Computed values

Calculations on the H interstitial in Na₃SbO (P2₁, monoclinic) with the study of a defect (r²SCAN+rVV10, against HSE06's band edges) yield a defect formation energy at mid-gap under the most favorable growth conditions of 1.25 eV.
With the study of a defect (r²SCAN+rVV10, against HSE06's band edges, with one trapped carrier's self-interaction removed), we obtain for an Al dopant on a Sn site in CaMgSn₂N₄ (R3̄m, rhombohedral) a defect formation energy at mid-gap under the most favorable growth conditions of 1.14 eV.
With the study of a defect (r²SCAN+rVV10, against HSE06's band edges), we obtain for the H interstitial in LuSbBr₃ (P3̄, trigonal) a defect formation energy at mid-gap under the most favorable growth conditions of 1.04 eV.
With the study of a defect (r²SCAN+rVV10, against HSE06's band edges), we obtain for a S dopant on a Cl site in Ag₂PdCl₄ (Pbca, orthorhombic) a defect formation energy at mid-gap under the most favorable growth conditions of 1.55 eV.
Calculations on the Cu interstitial in YTa₃O₉ (P2₁/m, monoclinic) with the study of a defect (r²SCAN, against HSE06's band edges, with one trapped carrier's self-interaction removed) yield a defect formation energy at mid-gap under the most favorable growth conditions of 0.00 eV and an E_f(Cu_i) at E_F = E_VBM + E_g/2 with μ_Cu at its elemental value of 0.00 eV.
Calculations on the H interstitial in GeSi₇C₈ (P3m1, trigonal) with the study of a defect (r²SCAN+rVV10, against HSE06's band edges) yield a defect formation energy at mid-gap under the most favorable growth conditions of 3.03 eV and a ΔE_form(H_i, q = +1) at the VBM of 1.60 eV.
Calculations on a N dopant on an O site in ZrOSe (P2₁3, cubic) with the study of a defect (r²SCAN, against HSE06's band edges) yield a defect formation energy at mid-gap under the most favorable growth conditions of 0.50 eV.
With the study of a defect (r²SCAN+rVV10, against HSE06's band edges), we obtain for P on S's site in As4S6 (Fd-3m) a defect formation energy at mid-gap under the most favorable growth conditions of 2.33 eV.
Calculations on a Cr dopant on a Zn site in Zn₂I₂BrCl (Cmc2₁, orthorhombic) with the study of a defect (r²SCAN+rVV10, against HSE06's band edges) yield a defect formation energy at mid-gap under the most favorable growth conditions of 1.12 eV.
With the study of a defect (r²SCAN+rVV10, against HSE06's band edges), we obtain for a Cd dopant on an In site in monoclinic TlInS₂ a defect formation energy at mid-gap under the most favorable growth conditions of 0.15 eV.
Calculations on the K interstitial in MoTe₂O₇ (P2₁/c, monoclinic) with the study of a defect (r²SCAN, against HSE06's band edges, with one trapped carrier's self-interaction removed) yield a defect formation energy at mid-gap under the most favorable growth conditions of 0.99 eV and an E_f(K_i) at E_F = E_VBM + E_g/2 with μ_K at its elemental value of -2.22 eV.
With the study of a defect (r²SCAN, against HSE06's band edges), we obtain for the Ru interstitial in SrLaAlGeO₆ (P4/nmm, tetragonal) a defect formation energy at mid-gap under the most favorable growth conditions of 7.86 eV and an E_f(Ru_i) at E_F = E_VBM + E_g/2 with μ_Ru at its elemental value of 7.86 eV.
With the study of a defect (r²SCAN, against HSE06's band edges), we obtain for interstitial Co in InAl7N8 (Cm) a defect formation energy at mid-gap under the most favorable growth conditions of 4.24 eV and an E_f(Co_i) at E_F = E_VBM + E_g/2 with μ_Co at its elemental value of 4.20 eV.
With the study of a defect (r²SCAN+rVV10, against HSE06's band edges, with one trapped carrier's self-interaction removed), we obtain for a Rb dopant on a Sr site in Sr₃Po₂Br₂ (R3̄m, rhombohedral) a defect formation energy at mid-gap under the most favorable growth conditions of 0.38 eV.
Calculations on a Sb dopant on a Te site in Be₂TeSe (I4̄2d, tetragonal) with the study of a defect (r²SCAN+rVV10, against HSE06's band edges, with one trapped carrier's self-interaction removed) yield a defect formation energy at mid-gap under the most favorable growth conditions of 0.74 eV.
Calculations on the H interstitial in Sr₃YAlNb₄SiO₁₄ (P2₁, monoclinic) with the study of a defect (r²SCAN, against HSE06's band edges) yield a defect formation energy at mid-gap under the most favorable growth conditions of 0.40 eV.
Calculations on Fe on B's site in CuZnBeSi4BN8 (Pmn21) with the study of a defect (r²SCAN, against HSE06's band edges) yield a defect formation energy at mid-gap under the most favorable growth conditions of 0.39 eV.
With the study of a defect (r²SCAN+rVV10, against HSE06's band edges), we obtain for the H interstitial in HgZnSi₂As₄ (I4̄, tetragonal) a defect formation energy at mid-gap under the most favorable growth conditions of 1.73 eV.
With the study of a defect (r²SCAN+rVV10, against HSE06's band edges, with one trapped carrier's self-interaction removed), we obtain for Be on Al's site in CuAlS2 (Pmc21) a defect formation energy at mid-gap under the most favorable growth conditions of -0.37 eV and an acceptor-related emission peak energy of 2.47 eV.
Calculations on the H interstitial in Cu₃AuP₄N₈ (P4̄, tetragonal) with the study of a defect (r²SCAN, against HSE06's band edges) yield a defect formation energy at mid-gap under the most favorable growth conditions of 1.93 eV.
Calculations on a C dopant on a N site in CuAlZrSiN₄ (Pc, monoclinic) with the study of a defect (r²SCAN, against HSE06's band edges) yield a defect formation energy at mid-gap under the most favorable growth conditions of 3.51 eV.
With the study of a defect (r²SCAN, against HSE06's band edges), we obtain for the H interstitial in CdHfO₃ (Pnma, orthorhombic) a defect formation energy at mid-gap under the most favorable growth conditions of -0.02 eV.
Calculations on interstitial H in CuHgZnAlTe4 (I-4) with the study of a defect (r²SCAN+rVV10, against HSE06's band edges) yield a defect formation energy at mid-gap under the most favorable growth conditions of 1.86 eV.
With the study of a defect (r²SCAN+rVV10, against HSE06's band edges), we obtain for the H interstitial in MoSeCl (P1̄, triclinic) a defect formation energy at mid-gap under the most favorable growth conditions of 2.01 eV.
Calculations on the H interstitial in BTe (C2/m, monoclinic) with the study of a defect (r²SCAN+rVV10, against HSE06's band edges) yield a defect formation energy at mid-gap under the most favorable growth conditions of 2.06 eV.
Calculations on a Ni dopant on a Cu site in CuBe₂BS₄ (Pmn2₁, orthorhombic) with the study of a defect (r²SCAN, against HSE06's band edges) yield a defect formation energy at mid-gap under the most favorable growth conditions of 0.73 eV.
Calculations on interstitial F in Mg3CdO4 (I4/mmm) with the study of a defect (r²SCAN, against HSE06's band edges, with one trapped carrier's self-interaction removed) yield a defect formation energy at mid-gap under the most favorable growth conditions of 2.37 eV and an E_f(F_i) at E_F = E_VBM + E_g/2 with μ_F at its elemental value of -0.96 eV.
Calculations on the Cu interstitial in Al₂SiO₅ (Pnnm, orthorhombic) with the study of a defect (r²SCAN, against HSE06's band edges) yield a defect formation energy at mid-gap under the most favorable growth conditions of 2.34 eV and an E_f(Cu_i) at E_F = E_VBM + E_g/2 with μ_Cu at its elemental value of 2.34 eV.
With the study of a defect (r²SCAN, against HSE06's band edges), we obtain for the H interstitial in In₂Si₂O₇ (Fd3̄m, cubic) a defect formation energy at mid-gap under the most favorable growth conditions of 0.71 eV.
With the study of a defect (r²SCAN+rVV10, against HSE06's band edges, with one trapped carrier's self-interaction removed), we obtain for a Be dopant on an Al site in Al₇As₃S₆ (F222, orthorhombic) a defect formation energy at mid-gap under the most favorable growth conditions of 1.01 eV.
With the study of a defect (r²SCAN, against HSE06's band edges, with one trapped carrier's self-interaction removed), we obtain for a Li dopant on a Be site in BeCN₂ (I4̄m2, tetragonal) a defect formation energy at mid-gap under the most favorable growth conditions of 0.14 eV.
Calculations on the H interstitial in CuAlSi₂As₄ (I4̄, tetragonal) with the study of a defect (r²SCAN, against HSE06's band edges) yield a defect formation energy at mid-gap under the most favorable growth conditions of 1.83 eV.